First-principles data

## stannite Cu2MnSnSe4 [I-42m], +2% biaxial strain in the (001) plane
N12 results
total magnetic moment per atom: 0.58 μ_B/atom